DFT results

Mo(110), with half a layer of O in threefold hollows (2×1), then modified (added F: 7.2 per nm²), recoil ejection of F from the surface, F sitting 0.02 Å below the top atom, 3-fold coordinated to substrate Mo, one run after a 5.287 eV kick straight out along the normal, lateral cell area 1.12 nm², 0 K | r2SCAN molecular dynamics | magnetisation integrated within the F's atomic spheres at t = 7.6 fs: 0.00 Bohr magnetons | magnetisation integrated within the F's atomic spheres at t = 16.56 fs: 0.00 Bohr magnetons | magnetisation integrated within the F's atomic spheres at t = 25.85 fs: 0.00 Bohr magnetons | magnetisation integrated within the F's atomic spheres at t = 39.94 fs: 0.43 Bohr magnetons | magnetisation integrated within the F's atomic spheres at t = 56.84 fs: 0.51 Bohr magnetons